- BiGdO2I2 (space group P4mm, no. 99): r²SCAN+rVV10 NN Gd–O separation 2.29 Å, NN Bi–O separation 2.33 Å, NN Gd–I separation 3.36 Å, NN Bi–I separation 3.38 Å